| Crystal | Symmetry | Case | Functional | Remark | Result |
|---|---|---|---|---|---|
| RuSnSe | - | (010) film, about 9 Å thick (on the ordered crystal's own axes), with Te for the outermost Se | GGA-PBEsol | - | mean distance to the closest neighbouring atom 2.467 Å; out-of-plane distance between the outermost atoms 8.737 Å; minimum distance d_min from a substitution site to any atom in the rest of the slab 2.558 Å |
| COTi2 | I4_1/amd | (110) surface, t_film = 9.0 Å | HSE | - | calculated electronic band gap 0.00 eV |
| AlCu2Ni3 | P-3m1 | (0001) surface, t_film = 6.2 Å | GGA-PBEsol | doubtful | electronic density of states near the Fermi level (within about 0.2 eV) 1.216 states/eV per atom |
| As3In6P2Sb | P1 | Se at the P position (Se_{P}) (site 1 of 2), 1 out of 4 | GGA-PBEsol | doubtful | substitution energy -0.26 eV |
| GeS2 | I-42d | Mg at the Ge position (Mg_{Ge}), 1 out of 10 | r²SCAN | - | cell parameter a 5.565 Å; lattice parameter c 9.348 Å; mean distance between the dopant and its 4 nearest neighbours 2.443 Å; ΔV/V (per-atom volumes) -0.452 % |
| NbO5V | P4/nmm | (100) surface, t_film = 16.9 Å | r²SCAN | - | ionisation energy 7.75 eV |
| Mo2STe3 | Pmn2_1 | sheet, 1-layer | rev-vdW-DF2 | doubtful | ionisation energy 4.92 eV |
| SrO3 | Aea2 | - | GGA-PBEsol | - | hole conductivity effective mass (directional harmonic mean) 2.029 m₀; GH 18.00 GPa; VRH Young's modulus 49.32 GPa; Poisson's ratio (Hill) 0.370; longitudinal acoustic velocity (polycrystalline average) 4.663 km/s |
| LiMnPt2Sn2 | P-4m2 | - | r²SCAN | - | Poisson's ratio (Hill) 0.386; longitudinal acoustic velocity (polycrystalline average) 3.698 km/s; polycrystalline transverse sound velocity 1.596 km/s; elastic-constant Debye temperature TD 198.5 K |
| AgInNi3 | C2/m | - | SevenNet-0 (machine-learned potential) | - | mean atomic volume 14.3 Å3/atom |
| N2SSbTi4 | P-6m2 | (11-20) surface, t_film = 4.8 Å | r²SCAN | - | electronic density of states near the Fermi level (within about 0.2 eV) 0.571 states/eV per atom |
| Al3Hf2Rh | R-3m | neutral antisite Rh on the Hf sublattice (Rh_{Hf}), supercell size: 24 atoms | HSE | - | electronic density of states near the Fermi level (within about 0.4 eV) 0.474 states/eV per atom |
| Cu2GePd6 | P-62m | (10-10) surface, t_film = 12.5 Å | r²SCAN+D3(BJ)+SOC | doubtful: it includes the strain energy of another functional's geometry | surface energy per unit area 1.96 J/m² |
| Al2Co3Mo3 | R32 | (10-10) surface, t_film = 6.0 Å | r²SCAN | - | electronic density of states near the Fermi level (within about 0.2 eV) 1.065 states/eV per atom |
| AgNiTi | I4mm | Au at the Ni position (Au_{Ni}), 1 out of 9 | OFR2 | doubtful: it includes the strain energy of another functional's geometry | substitution energy 0.05 eV |
| AsAuBi | P2_13 | (001) surface, t_film = 6.6 Å | PBEsol+D3(BJ) | - | electron affinity χ 4.32 eV |